Computed values

Y2C electride, +1.6% biaxial strain in the (0001) plane, other dimensions held
functional: HSE12s
lowest zone-centre optic mode frequency (negative when imaginary): 126.2 cm-1

Al2InLi3Se6 [I-4]
functional: r2SCAN
lowest zone-centre optic mode frequency (negative when imaginary): 46.02 cm-1
average ε∞: 4.845
n_avg (long-wavelength limit, mean over directions): 2.201
Δn (ne − no): 0.058

In4SeS3 [Cm], +1% biaxial strain in the (100) plane, other dimensions held
functional: HSE06+D3(BJ)
lowest zone-centre optic mode frequency (negative when imaginary): 46.77 cm-1

AlTi2N [P6_3/mmc], -0.5% biaxial strain in the (0001) plane
functional: HSE06
lowest zone-centre optic mode frequency (negative when imaginary): 110.4 cm-1

Al2Ga2B3As7 [I-4m2]
functional: PET-OMAD-S (machine-learned potential)
lowest zone-centre optic mode frequency (negative when imaginary): 52.93 cm-1
lattice thermal conductivity (κxx + κyy + κzz)/3 at room temperature: 35.26 W/mK
lattice thermal conductivity perpendicular to the c axis at room temperature: 43.61 W/mK
average κL at room temperature (isotopically pure): 36.38 W/mK

Ga2InCo4Mn [Pmmm]
functional: r2SCAN
remark: doubtful
lowest zone-centre optic mode frequency (negative when imaginary): 73.27 cm-1

thortveitite-type Y2Si2O7, +0.75% biaxial strain in the (100) plane
functional: r2SCAN
lowest zone-centre optic mode frequency (negative when imaginary): 112.2 cm-1
average ε∞: 3.051
n_avg (long-wavelength limit, mean over directions): 1.747
expt.: unstrained Y2Si2O7 (phase not stated): refractive index = 1.744 (at 589 nm, greatest principal value)

AgSc [Cmcm]
functional: PET-OMAD-S (machine-learned potential)
lowest zone-centre optic mode frequency (negative when imaginary): 92.66 cm-1

BiKSSe [R3m]
functional: r2SCAN
lowest zone-centre optic mode frequency (negative when imaginary): 58.96 cm-1
lattice thermal conductivity (κxx + κyy + κzz)/3 at room temperature: 1.523 W/mK
lattice thermal conductivity perpendicular to the c axis at room temperature: 1.764 W/mK
phonon thermal conductivity along the c-axis at room temperature: 1.041 W/mK
average κL at room temperature (isotopically pure): 1.526 W/mK

NbTiSe4 [P2/m], -1% biaxial strain in the (001) plane
functional: rVV10
lowest zone-centre optic mode frequency (negative when imaginary): 103.1 cm-1

ordered In0.75Al0.25As [R3m], +0.8% uniaxial strain along [11-20]
functional: PBEsol
lowest zone-centre optic mode frequency (negative when imaginary): 35.47 cm-1

CaSr2O2ClBr [I4mm]
functional: MACE-MPA-0 (machine-learned potential)
lowest zone-centre optic mode frequency (negative when imaginary): 34.71 cm-1

CdMgSr4P2As2 [Pm]
functional: SevenNet-l3i5 (machine-learned potential)
lowest zone-centre optic mode frequency (negative when imaginary): 55.96 cm-1

In2Sb2SeSTe4 [P2/m]
functional: r2SCAN+D3(BJ)
lowest zone-centre optic mode frequency (negative when imaginary): -33.75 cm-1

Ga4InPAs4 [R3m], at 2 GPa
functional: r2SCAN
lowest zone-centre optic mode frequency (negative when imaginary): 38.67 cm-1

AlCo2Ge2 [P-3m1], -2% biaxial strain in the (0001) plane
functional: PET-OMat-S (machine-learned potential)
lowest zone-centre optic mode frequency (negative when imaginary): 149.4 cm-1

Mo5Ti [Cmmm]
functional: PBEsol
lowest zone-centre optic mode frequency (negative when imaginary): 147.6 cm-1

V3Zn6Al2Ga [C2/m]
functional: PET-OMat-S (machine-learned potential)
lowest zone-centre optic mode frequency (negative when imaginary): 112.5 cm-1

Ba2AuO2Br [R-3m]
functional: r2SCAN+D3(BJ)-ATM
lowest zone-centre optic mode frequency (negative when imaginary): 43.58 cm-1
average ε∞: 3.620
n_avg (long-wavelength limit, mean over directions): 1.903
Δn (ne − no): 0.013

ordered Mg0.5Zn0.5Pd [P4/mmm]
functional: SevenNet-0 (machine-learned potential)
remark: doubtful: it relaxed to a cell whose proportions differ from the given one's by over 8%
lowest zone-centre optic mode frequency (negative when imaginary): 90.65 cm-1

ordered Si0.5Ge0.125Sn0.375 [P2], +2.4% uniaxial strain along [001], other dimensions held
functional: GFN1-xTB (tight binding)
lowest zone-centre optic mode frequency (negative when imaginary): 38.39 cm-1

PbCdSSe [P-6m2]
functional: PBEsol
lowest zone-centre optic mode frequency (negative when imaginary): 30.45 cm-1

AgBrCl [P2_1/m], +2% uniaxial strain along [010], other dimensions held
functional: r2SCAN+D3(BJ)
lowest zone-centre optic mode frequency (negative when imaginary): 29.45 cm-1

CdMnIn2F6 [Fm-3m]
functional: HSE06
remark: not the ground state
lowest zone-centre optic mode frequency (negative when imaginary): -61.15 cm-1

antifluorite Mg2Si, +2.4% uniaxial strain along [001], other dimensions held
functional: PET-OMAD-S (machine-learned potential)
lowest zone-centre optic mode frequency (negative when imaginary): 234.6 cm-1

Cd2Cs2F4BrCl [I4mm]
functional: r2SCAN
lowest zone-centre optic mode frequency (negative when imaginary): 49.01 cm-1
average ε∞: 2.499
n_avg (long-wavelength limit, mean over directions): 1.581
Δn (ne − no): 0.050

SnIn [P4/mmm], at 3 GPa
functional: optB88-vdW
lowest zone-centre optic mode frequency (negative when imaginary): 21.07 cm-1

GaAlS5 [I-4]
functional: HSE06
lowest zone-centre optic mode frequency (negative when imaginary): -146.8 cm-1

Cu3YAs2 [P-3m1]
functional: PBEsol
lowest zone-centre optic mode frequency (negative when imaginary): 90.96 cm-1

CoMn [Pmma], at 8 GPa
functional: r2SCAN
lowest zone-centre optic mode frequency (negative when imaginary): 163.4 cm-1

HfCs2I6 [Fm-3m]
functional: LDA
lowest zone-centre optic mode frequency (negative when imaginary): 15.92 cm-1

Y2CN2O2 [P-3m1]
functional: r2SCAN
lowest zone-centre optic mode frequency (negative when imaginary): 120.9 cm-1
average ε∞: 3.797
n_avg (long-wavelength limit, mean over directions): 1.949
Δn (ne − no): 0.281